DFT results

[r²SCAN] F2GeO (space group Pna2_1): volume = 15.1 Å³/atom
[r²SCAN] Ca4GeSi3N8 (space group P-4): computed band gap = 4.46 eV